First-principles data

| formula | case | theory | remark | shortest bond length between an N atom of the adsorbate and an Ta atom of the surface [Å] |
|---|---|---|---|---|
| MeNH2 adsorbed on bare cubic TaN(100), distorted | molecular adsorption, coverage 0.65 nm⁻² | RPBE | the thin slab distorts; the surface is metastable, as it has a lower form | 2.37 |